Computed values

Compound; Symmetry; Case; Theory; Remark; Result
ordered Hg₀.₅Zn₀.₅Se₀.₅Te₀.₅; P2; +1.5% biaxial strain in the (001) plane; MACE-MPA-0 (machine-learned potential); -; "energy relative to the unstrained cell 1.745 meV/atom; mean in-plane stress, positive in tension 0.666 GPa"
YSc2In3N6; C2/m; +0.8% uniaxial strain along [010]; PBEsol; -; "energy relative to the unstrained cell 0.568 meV/atom; uniaxial stress, positive in tension 1.982 GPa"
Pd3Ru2PtSi3; Amm2; +2% biaxial strain in the (001) plane; MACE-MPA-0 (machine-learned potential); -; "energy relative to the unstrained cell 7.323 meV/atom; mean in-plane stress, positive in tension 4.096 GPa"
GeSc₂Se₂Te₂; I4̄m2; +1.6% biaxial strain in the (001) plane; PET-OMat-S (machine-learned potential); -; "energy relative to the unstrained cell 5.753 meV/atom; mean in-plane stress, positive in tension 2.056 GPa"
MnFeCo₂Ni₄; Pmm2; -0.5% uniaxial strain along [001]; PET-OMat-S (machine-learned potential); -; "energy relative to the unstrained cell 0.104 meV/atom; uniaxial stress, positive in tension -0.605 GPa"
anatase titanium dioxide; -; -2.25% uniaxial strain along [001], other dimensions held; PBE; -; "energy relative to the unstrained cell 3.887 meV/atom; uniaxial stress, positive in tension -4.331 GPa"
BaCdSb₂; I4/mmm; -4.5% biaxial strain in the (001) plane, other dimensions held; RPBE; -; "energy relative to the unstrained cell 44.08 meV/atom; mean in-plane stress, positive in tension -5.200 GPa"
Hf₂SeSF₄; P4/mmm; +3.6% shear strain between [001] and [110]; PBE; -; "energy relative to the unstrained cell 2.139 meV/atom; shear stress 0.883 GPa"
Ba₈NBi₄F; C2/m; +0.5% uniaxial strain along [001]; AM05; -; "energy relative to the unstrained cell 0.167 meV/atom; uniaxial stress, positive in tension 0.274 GPa"
ordered W₀.₅Mo₀.₅Si₂; P4/mmm; +2% uniaxial strain along [110]; PET-OMat-S (machine-learned potential); -; "energy relative to the unstrained cell 6.584 meV/atom; uniaxial stress, positive in tension 7.610 GPa"
rock-salt hafnium nitride; -; -1.5% biaxial strain in the (001) plane; MACE-MPA-0 (machine-learned potential); -; "energy relative to the unstrained cell 9.748 meV/atom; mean in-plane stress, positive in tension -9.317 GPa"
SnSi₂CGe₂; P3m1; +1% biaxial strain in the (0001) plane; PBEsol; -; "energy relative to the unstrained cell 2.520 meV/atom; mean in-plane stress, positive in tension 2.058 GPa"
CoNiAl2; P4/mmm; -3.6% biaxial strain in the (110) plane, other dimensions held; SevenNet-0 (machine-learned potential); -; "energy relative to the unstrained cell 37.25 meV/atom; mean in-plane stress, positive in tension -15.39 GPa"
Zn2In2S5; -; sheet, +2% biaxial strain in its plane; PET-OMat-S (machine-learned potential); -; "energy relative to the unstrained cell 5.658 meV/atom; mean in-plane stress, positive in tension 2.992 N/m"
ordered In₀.₂₅Ga₀.₇₅As₀.₇₅Sb₀.₂₅; Cm; +4.5% uniaxial strain along [001], other dimensions held; r2SCAN; -; "energy relative to the unstrained cell 17.22 meV/atom; uniaxial stress, positive in tension 4.689 GPa"
ordered In₁.₅Ga₀.₅O₃; R3; -1.2% biaxial strain in the (0001) plane; PBE; -; "energy relative to the unstrained cell 3.703 meV/atom; mean in-plane stress, positive in tension -4.000 GPa"
stranskiite (CuZn₂As₂O₈); -; +2.25% biaxial strain in the (010) plane; MACE-MPA-0 (machine-learned potential); -; "energy relative to the unstrained cell 4.107 meV/atom; mean in-plane stress, positive in tension 2.224 GPa"
ScGaAl2N4; P4mm; -3% uniaxial strain along [100], other dimensions held; PET-OMat-S (machine-learned potential); -; "energy relative to the unstrained cell 13.25 meV/atom; uniaxial stress, positive in tension -15.03 GPa"
rock-salt TiC; Fm-3m; -0.75% biaxial strain in the (001) plane; MEAM (force field); -; "energy relative to the unstrained cell 2.280 meV/atom; mean in-plane stress, positive in tension -4.570 GPa"
HfSnS₄; Cmmm; -2% biaxial strain in the (001) plane; PBE; -; "energy relative to the unstrained cell 7.037 meV/atom; mean in-plane stress, positive in tension -2.372 GPa"
CsTlCl3; Fm-3m; +2% uniaxial strain along [110], other dimensions held; PET-OMAD-S (machine-learned potential); -; "energy relative to the unstrained cell 1.099 meV/atom; uniaxial stress, positive in tension 0.491 GPa"
Sn₃CGe₂; I4̄m2; +3% uniaxial strain along [110]; PET-OMAD-S (machine-learned potential); -; "energy relative to the unstrained cell 4.011 meV/atom; uniaxial stress, positive in tension 1.881 GPa"
tellurium-I; -; -0.8% uniaxial strain along [11-20]; PET-OMat-S (machine-learned potential); doubtful: it relaxed to a cell whose proportions differ from the given one's by over 8%; "energy relative to the unstrained cell 0.074 meV/atom; uniaxial stress, positive in tension -0.097 GPa"
1T-hafnium diselenide; P3̄m1; -1.5% biaxial strain in the (0001) plane, other dimensions held; PBE+D3(BJ); -; "energy relative to the unstrained cell 5.265 meV/atom; mean in-plane stress, positive in tension -2.328 GPa"
Li₂Co₃NbO₈; P6₃mc; +1.2% uniaxial strain along [11-20]; PBE; -; "energy relative to the unstrained cell 0.813 meV/atom; uniaxial stress, positive in tension 2.431 GPa"
cubic CsPbBr3; Pm-3m; -3% uniaxial strain along [110]; PET-OMAD-S (machine-learned potential); -; "energy relative to the unstrained cell 1.244 meV/atom; uniaxial stress, positive in tension -0.361 GPa"
β-tin; -; +1% biaxial strain in the (001) plane; PET-MAD-S 1.6 (machine-learned potential); -; "energy relative to the unstrained cell 1.688 meV/atom; mean in-plane stress, positive in tension 0.960 GPa"
ferruccite (sodium fluoroborate); -; +1% biaxial strain in the (100) plane, other dimensions held; SevenNet-0+D3(BJ) (machine-learned potential); -; "energy relative to the unstrained cell 0.548 meV/atom; mean in-plane stress, positive in tension 0.713 GPa"
InGaAl₄Sb₆; P3m1; +1.6% biaxial strain in the (0001) plane, other dimensions held; PET-OMat-S (machine-learned potential); -; "energy relative to the unstrained cell 5.273 meV/atom; mean in-plane stress, positive in tension 1.645 GPa"
Au₅CuSn₆; P3̄m1; +1.6% biaxial strain in the (0001) plane, other dimensions held; SevenNet-l3i5 (machine-learned potential); -; "energy relative to the unstrained cell 5.262 meV/atom; mean in-plane stress, positive in tension 2.181 GPa"
O3-type NaRuO₂; -; -1.5% uniaxial strain along [0001]; PET-OMat-S+D3(BJ) (machine-learned potential); -; "energy relative to the unstrained cell 0.967 meV/atom; uniaxial stress, positive in tension -1.922 GPa"
BaSrTi2O6; Cm; +3.6% shear strain between [100] and [010]; MACE-MPA-0 (machine-learned potential); -; "energy relative to the unstrained cell 1.158 meV/atom; shear stress 0.832 GPa"